Simulation summary

compound	space group	method	total magnetic moment per atom [μ_B/atom]
monoclinic LaH(CN2)	P21/m, monoclinic	DFT (PBEsol)	0.00
rhombohedral F6KPd	R-3, rhombohedral	r2SCAN meta-GGA	0.12